Compound, Space group, Method, Remark, "E_mix (ref. Li₂SO₄ and Li₂SeO₄, both P21/c) [meV atom⁻¹]"
Li₄SeSO₈, "P1̄, #2", r2SCAN+rVV10, doubtful: it includes the strain energy of another functional's geometry, 2.676
Li₈Se₃SO₁₆, "P1, #1", r2SCAN+rVV10, doubtful: it includes the strain energy of another functional's geometry, 1.649